{"formula": "Sc4TeSe3", "sg": "Pmmm", "xc": "PBEsol", "density of states N(E) averaged over approximately E_F ± 0.4 eV [states/eV per atom]": 0.629}
{"formula": "Cr2Ti2NbN5", "sg": "I4mm", "case": "neutral Ti vacancy (site 1 of 2), 50-atom cell", "xc": "r2SCAN", "remark": "not the ground state", "average outward relaxation of the first-neighbor shell around the defect [Å]": 0.098, "displacement d_max of the most displaced host atom [Å]": 0.144}
{"formula": "B1 KBr", "case": "Na replacing K (Na(K)), 1 of 16 replaced", "xc": "GW (G₀W₀@r²SCAN)", "theoretical width of the largest electronic gap close to E_F [eV]": 6.906, "theoretical HOMO-LUMO energy gap ΔE_HL [eV]": 6.906, "measured": "undoped KBr (NaCl structure, Fm-3m): band gap = 7.49 eV"}
{"formula": "Ir2Ti", "sg": "C2/m", "xc": "r2SCAN", "cell length a [Å]": 8.593, "cell parameter along the b axis [Å]": 3.893, "c lattice constant [Å]": 5.411}
{"formula": "(101) GaBaSbF surface", "sg": "P4/nmm", "case": "8.3 Å slab", "xc": "HSE06", "conduction band minimum below the vacuum level [eV]": 3.38}
{"formula": "CsCN5O2", "sg": "Cc", "xc": "HSE06", "theoretical bandgap [eV]": 4.47}
{"formula": "(10-10) In3CuCa3Si2 surface", "sg": "P-62m", "case": "12.5 Å slab", "xc": "HSE06", "vacuum work function [eV]": 3.14}
{"formula": "Mg4HgSeTe4", "sg": "Imm2", "xc": "r2SCAN", "formation energy [eV per atom]": -0.92}
{"formula": "SnMgRbCs", "sg": "Amm2", "case": "Sb replacing Sn (Sb(Sn)) (site 1 of 2), 1 of 8 replaced", "xc": "optB88-vdW", "remark": "doubtful: it includes the strain energy of another functional's geometry", "substitution energy [eV]": -0.74}
{"formula": "(010) CuCo2Ru3 surface", "sg": "Amm2", "case": "6.6 Å slab", "xc": "r2SCAN", "remark": "doubtful: it includes the strain energy of another functional's geometry", "surface energy per unit area [J m⁻²]": 2.61}
{"formula": "NbZrSe3Te", "sg": "Pm", "xc": "rVV10", "density of states N(E) averaged over approximately E_F ± 0.4 eV [states/eV per atom]": 0.547, "VRH shear modulus G [GPa]": 23.83, "Young's modulus (Voigt–Reuss–Hill average) [GPa]": 59.10, "frequency of the highest optical mode at Γ in the computed cell [cm⁻¹]": 261.8, "Poisson's ratio (Voigt–Reuss–Hill average)": 0.240}
{"formula": "Sc3MnAl3Si2", "sg": "P31m", "xc": "HSE06", "remark": "not the ground state", "density of states N(E) averaged over approximately E_F ± 0.4 eV [states/eV per atom]": 0.394, "spin polarization around the Fermi energy [%]": -16.02, "maximum local spin moment [μB]": 3.438}
{"formula": "Zn4CsAs3", "sg": "P4/mmm", "case": "neutral vacant As site (Va(As)) (8-fold site), 32 atoms per supercell", "xc": "PBEsol", "density of states N(E) averaged over approximately E_F ± 0.4 eV [states/eV per atom]": 0.141}
{"formula": "Al2Ga4N3P3", "sg": "P2", "case": "Si replacing Al (Si(Al)) (site 1 of 2), 1 of 8 replaced", "xc": "HSE06", "substitution energy [eV]": 0.98}
{"formula": "PtNiAl3", "sg": "P3m1", "case": "neutral Al vacancy (site 1 of 9), 45-atom cell, from the pure elements", "xc": "PBEsol", "formation energy [eV]": 3.36}
{"formula": "(11-20) InMnCsCl6 surface", "sg": "P312", "case": "13.1 Å slab", "xc": "optB88-vdW", "net magnetic moment μ [μB/atom]": 0.56}